Crystal	System	Method	Remark	σ_ion (total, electron impact, 70 eV) [Å²]	σ_ion (total, electron impact, 100 eV) [Å²]	σ_ion (total, electron impact, 200 eV) [Å²]	σ_ion (total, electron impact, 500 eV) [Å²]	σ_ion (total, electron impact, 1000 eV) [Å²]
gaseous GaMe2(OPh)	name: dimethyl(phenoxo)gallium	binary-encounter-Bethe (BEB) theory on G0W0 levels//ωB97X-D3(BJ)	not checked against measurements	25.4	24.8	19.9	11.9	7.34
gaseous Sn(OH)3	name: trihydroxotin	binary-encounter-Bethe (BEB) theory on G0W0 levels//ωB97X-D3(BJ)	not checked against measurements	9.77	9.75	8.07	4.90	3.01